Simulation summary

formula & space group & case & functional & remark & result \\
\hline
W(110) (clean surface) & - & reaction Ta(NtBu)(NMe2)3 → C10H26N4Ta* + H* (by C-H scission; Ta(NtBu)(NMe2)3 = (tert-butylimido)tris(dimethylamido)tantalum), 1.13 nm² supercell & r2SCAN+rVV10 & this method missed its lab check on barriers & energy barrier with respect to the adsorbed state 0.57 eV; apparent activation energy relative to the separated reactants -4.03 eV \\
gas-phase reaction SiH(NMe2)3 + NH3 → Si(NH2)(NMe2)3 + H2 & - & - & transition-state theory on r2SCAN-D4//PBE0-D3(BJ) & not checked against measurements; the barrier from the reactants' complex may be much higher & log10 of the rate per molecule in s⁻¹ at a co-reactant partial pressure of 100 Pa and 200 °C -15.2; log10 of the rate per molecule in s⁻¹ at a co-reactant partial pressure of 100 Pa and 300 °C -12.2; log10 of the rate per molecule in s⁻¹ at a co-reactant partial pressure of 100 Pa and 400 °C -10.0 \\
Br$_2$ adsorption on Si(100)-2×1 with a single Cl on each atom of every dimer & - & undissociated, 0.85 molecules/nm² & r2SCAN+rVV10 & - & d$_{min}$(Br_ads···Cl_surf), nonbonded 3.61 angstrom; largest change in bromine-bromine bond length on adsorption 0.002 angstrom \\
Ga substituting for one Si atom at a depth of 2.5 Å in Si-terminated tetragonal MoSi$_2$(112) & - & - & rev-vdW-DF2 & this method missed its lab check on pure metals & E$_{subst}$ for Ga replacing Si, with μ(Ga) = E(GaH$_3$, gas) − (3/2)E(H$_2$, gas) and μ(Si) = E(solid Si) per atom -0.82 eV; energy change on moving the impurity to this site from an equivalent site 4.4 Å below the surface 0.06 eV \\
zircon-type HfSiO$_4$ & - & v$_\text{Si}$, total magnetic moment 2 μB for q = -2 and 1 μB for q = -3 & DD-r2SCAN & one charge is never the lowest (negative U); the spin is unsure; from an extrapolated curve; such barriers missed their lab check, and real ones can be far lower & classical e⁻ capture barrier (CCD curve crossing, q$_{initial}$ = -2) 1.97 eV; classical barrier to hole trapping by the defect in charge state -3, from configuration-coordinate curves 0.72 eV \\
amorphous InGaZnO4 of low density (5.24 g/cm³) & - & O atom (neighbours Ga at 1.85 Å (which has 4 O), Ga at 1.86 Å (4 O), In at 2.14 Å (5 O)), defect-free, quenched sample 7 & r2SCAN ΔSCF & not checked against measurements; a learned potential made the glass & core-electron binding energy shift ΔCEBE of O 1s from the O mean in the defect-free film 0.25 eV \\
InP & - & v$_\text{In}$, total magnetic moment 1 μB for q = -2 and 0 μB for q = -3 & HISS + one-dimensional multiphonon theory with HSE06 coupling & such values missed their lab check badly, and real capture can be far faster & σ$_n$ (direct multiphonon, 300 K, q = -2) 1.4e-17 cm² \\
decomposition of surface-bound RuO$_2$ to surface-bound RuO and O on Ru(0001) with 5.9 coadsorbed I atoms per nm² & - & surface cell area 1.02 nm² & RPBE//rev-vdW-DF2 & the barrier may be too high, as the path starts above the reactants' lowest state & energy barrier for the surface reaction from the adsorbed initial state 0.46 eV; reverse activation energy relative to the separately adsorbed products 1.00 eV; ΔE$_a$,app (covered − clean), with gas-phase reference states 1.40 eV \\
Sn_Ni in NiSi$_2$(111) (Si-terminated, site depth 3.8 Å) & - & - & rev-vdW-DF2 & metastable, as a structure with a displaced host atom lies over 1 eV lower & Sn height above the topmost atoms of the clean surface -3.53 angstrom; Sn off-centering distance 0.28 angstrom; minimum Sn–Si interatomic distance 2.63 angstrom; net charge on tin (Bader partitioning) 0.09 e; maximum displacement of the host atoms 0.70 angstrom \\
gas-phase reaction BiH2(OiPr) → BiH2(OH) + propene & - & - & ωB97M-V//PBE0-D3(BJ) & not checked against measurements & ΔH$_{rxn}$ at 298 K 63.8 kJ/mol; ΔG$_{rxn}$ at 298 K and 1 bar 13 kJ/mol; ΔG$_{rxn}$ at 500 K and 1 bar -22 kJ/mol; ΔG$_{rxn}$ at 700 K and 1 bar -58 kJ/mol \\
amorphous SiO2 with 4.1 OH per nm² & - & RuO4 adsorbed on a full inhibitor layer of trimethoxy(phenyl)silane (bound by SiPh(OMe)3 + H* → SiC8H11O2* + CH4O; 2.1 per nm²), less one molecule per cell,, 1.45 nm² cell & optB88-vdW//r2SCAN+rVV10 & not checked against measurements; one patch of a glass that a learned potential made; the reference layer relaxed to a lower form; the slab has a lower form & adsorption energy of the intact molecule, negative when bound -0.67 eV \\
adsorbate-free Mo(110) surface & - & ordered monolayer of the carboxylic acid C12H24O2 (R-COOH → RCOO* + ½ H2, R = undecyl), molecular coverage 3.58 nm⁻², 1 per periodic cell & r2SCAN+rVV10 on rev-vdW-DF2 geometries & this kind of calculation missed its lab check; such changes were mostly too negative; a carboxylate has bent over, and binds through its carbon too & ΔΦ -0.96 eV \\
vacant N site near the junction of Si$_2$N$_2$O with the (001) surface of Si & - & 3.2 Å deep in the a-Si$_2$N$_2$O layer measured from interface 2, bonded to 3 Si & HISS & one site in one model; one charge is only metastable; the same calculation in HSE06 missed its lab check & thermodynamic transition level ε(+1/0) relative to the Si valence band maximum 1.55 eV \\
process NbFCl$_4$(g) + e⁻ → NbFCl$_3$(g) + Cl⁺(g) + 2e⁻ & - & - & PBE0-D3(BJ)//ωB97X-D3(BJ) & not checked against measurements & thermochemical reaction threshold ΔE(0 K) 16.02 eV \\
amorphous gallium-zinc oxide (1:1 Ga:Zn) & - & Zn atom (with a share of the trapped electrons; neighbours O at 1.94, 2.08 and 2.14 Å; nearest metal Zn at 2.49 Å; 3.65 Å from the defect) at interstitial H (charge -1; as a hydroxyl; nearest metals Zn at 2.5 Å, Ga at 2.6 Å, Zn at 2.6 Å, Zn at 2.6 Å and Zn at 2.6 Å) & HSE06 on r2SCAN geometries & such values missed their lab check; a learned potential made the glass; it may ionize in a larger cell; metals trap two of the electrons, and in HSE06 such forms are almost never as stable as charge +1; includes a lasting rearrangement of the glass & ⁶⁷Zn NQCC (C_Q) -21.0 MHz; asymmetry parameter η of the electric field gradient tensor 0.68 \\
a-InGaZnO (In:Ga:Zn = 1:4:1) & - & In atom (neighbours O at 2.11, 2.11, 2.13, 2.16, 2.30 and 2.33 Å; nearest metal Ga at 3.03 Å; 3.62 Å from the defect) at an O vacancy (charge +1; the missing O was bonded to 2 Ga and 1 Zn; nearest metals Zn at 1.8 Å, Ga at 1.8 Å, Ga at 2.3 Å, Zn at 3.5 Å and In at 3.6 Å) & r2SCAN meta-GGA & a learned potential made the glass; this form is never the stable one in HSE06 & s-orbital spin population in the atom's PAW sphere 0.001 electrons; p component of the local spin magnetization in the PAW sphere 0.000 electrons; d contribution to the atomic spin moment inside the PAW sphere 0.000 electrons \\
gas-phase DEA pathway of WF(NH$_2$) with WF⁻ as the ionic fragment and NH$_2$ as the neutral fragment & - & - & PBE0-D3(BJ)//ωB97X-D3(BJ) & not checked against measurements; a ground state's spin is unsure & thermochemical reaction threshold ΔE(0 K) 3.13 eV \\
gas-phase abstraction from RuOF$_4$ by SiCl$_3$ to form RuOF$_3$ and SiCl$_3$F & - & - & ωB97X-D3(BJ) & - & length of the reacting Ru–F bond in the first reactant 1.83 angstrom; Mayer bond order of the first reactant's reacting ruthenium–fluorine bond 0.83; Hirshfeld atomic charge on ruthenium in reactant 1 1.00 e \\
V_O + 2 F near the a-HfO$_2$/a-InGaZn$_4$O$_7$ interface & - & z = 0.6 Å into amorphous InGaZn$_4$O$_7$, with z = 0 at interface 1 & r2SCAN meta-GGA & one site in one model; not checked against measurements & E$_B$ (positive = exothermic binding) from 2 atomic F, same charge 0 on both sides of the reaction 10.64 eV \\
gas-phase negative ion formation via e⁻ + CdBr$_2$ → CdBr + Br⁻ & - & - & ωB97M-V//ωB97X-D3(BJ) & not checked against measurements & thermochemical reaction threshold ΔE(0 K) 0.19 eV \\
polar o-HfO$_2$ co-doped on the cation sublattice with Y (6.25%) and Nb (6.25%) & - & unstressed, disorder represented by a single Hf$_{28}$Y$_2$Nb$_2$O$_{64}$ quasirandom cell & HSE06 hybrid DFT & not checked against measurements & lattice parameter a 5.254 angstrom; b-axis length 5.044 angstrom; c lattice parameter 5.072 angstrom \\
4H-SiC & - & Ni$_\text{Si}$, 4H polytype, charge -2, spin 1, on the hexagonal site of Si, about C3v symmetry, nucleus: C with 3 Si at 1.81 Å and 1 Ni at 2.03 Å, 2.03 Å from the atom with the most spin & PBEsol on HSE06 geometries & - & isotropic HFCC for ¹³C -2.51 MHz; dipolar part of the ¹³C hyperfine interaction, (A∥ − A$_{iso}$)/2 0.37 MHz; Voronoi spin population of the atom 0.037 electrons \\
wurtzite AlN & P63mc & vacancy on N's site, charge +1, no free-carrier scattering, averaged over directions & HSE06 (partly with r2SCAN force constants) + T-matrix and Boltzmann transport & the same calculation in r2SCAN missed its lab check on dopants that give free carriers; the defect's scattering is probably a little low; a lower structure may have been missed; this charge state may not be the stable one & defect concentration giving Δκ$_L$/κ$_L$,0 = −10% at 300 K 7.9e+18 cm⁻³; defect concentration giving Δκ$_L$/κ$_L$,0 = −50% at 300 K 1.3e+20 cm⁻³ \\
polar orthorhombic ZrO$_2$ containing Si on 6.25% of cation sites and uncompensated V_O on 3.12% of O sites & - & mechanically free, single Zr$_{30}$Si$_2$O$_{62}$ SQS, monodomain, long axis as 1, polarization as 3, sign of P taken from the fluorite reference & r2SCAN+rVV10 & not checked against measurements & stiffness coefficient C44 78 GPa; stiffness coefficient C55 56 GPa; stiffness coefficient C66 93 GPa \\